Computed values

| formula | theory | remark | result |
|---|---|---|---|
| P63/mmc Ti2AlN(0001) on Fd-3m ZrMo2(111), fit 2 | r²SCAN+rVV10 | - | work of separation (WoS) 5.18 J/m2; shortest interatomic distance across the interface 2.57 angstrom; contact potential difference 0.174 eV |
| film of Ta(110) on N-terminated Ta₂N(1̄21̄1) | r²SCAN+rVV10 | - | interfacial cleavage energy 4.62 J/m2; work of adhesion (lesser of the work of separation and twice the metal surface energy) 4.62 J/m2; Young's contact angle 52.1 °; film–substrate separation 1.24 angstrom |
| SrHg(100) on top of CoSi(100) | r²SCAN+rVV10 | - | work of separation (WoS) 1.89 J/m2; shortest interatomic distance across the interface 2.87 angstrom; contact potential difference -1.63 eV |
| F-43m BeTe(100) on Fm-3m YN(100) | r²SCAN+rVV10 | - | work of separation (WoS) 1.58 J/m2; shortest interatomic distance across the interface 1.60 angstrom; interfacial dipole shift 2.80 eV |
| Ge₂ON₂(010) on top of PbSe(100) | r²SCAN+rVV10 | - | work of separation (WoS) 0.888 J/m2; shortest interatomic distance across the interface 2.28 angstrom; interfacial dipole shift 1.39 eV |
| In(001) on top of HfSi(210) | r²SCAN+rVV10 | - | work of separation (WoS) 1.47 J/m2; shortest interatomic distance across the interface 2.71 angstrom; contact potential difference -0.113 eV |
| Tm₂O₂S(0001) on top of KCl(100) | r²SCAN+rVV10 | - | work of separation (WoS) 0.341 J/m2; shortest interatomic distance across the interface 2.90 angstrom; interfacial dipole shift 0.902 eV |
| Sc₂C(0001) on top of PdSe(001) | r²SCAN+rVV10 | this method failed a lab check: work of separation | work of separation (WoS) 3.59 J/m2 |